Computed values

HfTi2C2 (space group P3m1); r2SCAN-L (remark: doubtful: it includes the strain energy of another functional's geometry); E_f -0.79 eV/atom
CuP₂MoSe₆ (space group C2, no. 5); HSE06; magnetization M 0.30 Bohr magnetons per atom
PuSb (space group P4/mmm); PBEsol+SOC; DOS within ~0.2 eV of E_F 2.470 states/eV per atom; maximum local spin moment 5.066 μB; maximum absolute site-resolved orbital moment m_orb 2.136 μB [measured: PuSb (Fm-3m): ordered moment 0.63 μB (for Pu)]
Ca3YTe4 (space group Cmmm); HSEsol; calculated E_g 0.00 eV
WMo3 (space group P2/m), +0.75% uniaxial strain along [001]; r²SCAN; longest Mo–X distance (X = first-shell neighbor) 2.758 Å; mean ε_trans -0.215 %
Ta₃ZrGe₂ (space group Fmm2, no. 42); r²SCAN; DOS within ~0.2 eV of E_F 0.528 states/eV per atom
Cu₅S (space group C2/m, no. 12); HSE06 (remark: doubtful: it relaxed to a cell whose proportions differ from the given one's by over 8%); volume 12.7 Å³ per atom
TaAu5 (space group P4/mmm), +1.5% uniaxial strain along [100], other dimensions held; PET-OMat-S (machine-learned potential); strain energy per atom 2.227 meV per atom; applied uniaxial stress (σ > 0 for tension) 2.526 GPa